N₂H₄* → 2 NH₂* on F-precovered Ru(0001) (11.8 F/nm²), surface cell area 1.02 nm²
functional: harmonic transition-state theory on optB88-vdW//rev-vdW-DF2
remark: the same calculation in rev-vdW-DF2 missed its lab check on clean surfaces' barriers; any barrier to entering the layer is left out
log10 of the reactive sticking coefficient at 300 °C, neglecting site blocking by the layer: 0.0

elementary step chd* → cyclo[CH₂CHCHCHCHCH]* + H* on Mo(110) with coadsorbed N(CH₃)₂ at 3.6 per nm², 1.12 nm² cell, chd: 1,3-cyclohexadiene
functional: harmonic transition-state theory on optB88-vdW//rev-vdW-DF2
remark: the same calculation in rev-vdW-DF2 missed its lab check on clean surfaces' barriers; the layer rearranges into a higher form than its reference, and a lower one may exist; any barrier to entering the layer is left out; may be too fast, as any rise to the separated fragments isn't counted
log10 of the reactive sticking coefficient at 300 °C, neglecting site blocking by the layer: 0.0

elementary step (CH₃)₂NNH₂* → CH₃N(CH₂)NH₂* + H* on EtCp-covered Rh(111) (1.9 EtCp nm⁻²), surface cell area 1.57 nm²
functional: harmonic transition-state theory on rev-vdW-DF2
remark: this method missed its lab check on clean surfaces' barriers; any barrier to entering the layer is left out; may be too fast, as any rise to the separated fragments isn't counted
log10 of the reactive sticking coefficient at 300 °C, neglecting site blocking by the layer: -0.6

elementary step *CH₃CH₂I → *CH₂CH₂I + *H on Ir(111) in the presence of 1.9 adsorbed MeCp per nm², surface cell area 1.61 nm²
functional: harmonic transition-state theory on optB88-vdW//rev-vdW-DF2
remark: the same calculation in rev-vdW-DF2 missed its lab check on clean surfaces' barriers; any barrier to entering the layer is left out; further bonds break past the saddle
log10 of the reactive sticking coefficient at 300 °C, neglecting site blocking by the layer: 0.0